Calculated properties

Q: What does r²SCAN give for Ge-doped α-Ga2O3 (space group R-3c), 1.56% Ge on the Ga sublattice, 6.5×10²⁰ cm⁻³ (neutral dopants in a periodic supercell, undoped r2SCAN lattice parameters, without SOC) (remark: the same calculation in HSE06 missed its lab check)?
A: The Fermi energy referenced to the VBM is 4.337 eV, the m*_e,opt is 0.375 m₀ and the unscreened Drude plasma energy is 1.54 eV.

Q: What does LAK on r2SCAN geometries give for an O atom (bonded to 3 Ga; 2.63 Å from the defect) at an O vacancy holding one H (charge +1; as H on metal; the missing O was bonded to 3 Ga; nearest metals Ga at 1.7 Å, Ga at 1.8 Å, Ga at 2.6 Å, Ga at 3.3 Å and Ga at 3.4 Å) in amorphous Ga-Zn oxide (Ga:Zn = 5:1) (remark: such values missed their lab check; a learned potential made the glass; includes a lasting rearrangement of the glass)?
A: The oxygen-17 quadrupolar coupling C_Q is 5.49 MHz.